In experiments on SiP2O7 (AIII, monoclinic, P21/c), the density is 3.046 g/cm³ (single crystal, X-ray density, X-ray diffraction). We ran r2SCAN on SiP2O7 (space group P63/m) and found that its ρ is 2.89 g/cm³, its E_hull (compound itself excluded from the hull) is 6 meV/atom and its energy of cohesion is 5.63 eV per atom.
When Ru4Al3B2 (space group P4/mmm) is calculated with r2SCAN, the ρ is 7.99 g/cm³, the E_hull (compound itself excluded from the hull) is -50 meV/atom, the energy of cohesion is 6.01 eV per atom and the Fermi-level density of states is 0.25 per eV per atom.
We ran r2SCAN+rVV10 on ZnSc2O4 (space group Fd-3m) and found that its ρ is 4.42 g/cm³, its E_hull (compound itself excluded from the hull) is 41 meV/atom and its energy of cohesion is 6.30 eV per atom.
We ran r2SCAN on InAlO3 (space group P63/mmc) and found that its ρ is 5.80 g/cm³, its E_hull (compound itself excluded from the hull) is 32 meV/atom and its energy of cohesion is 5.45 eV per atom.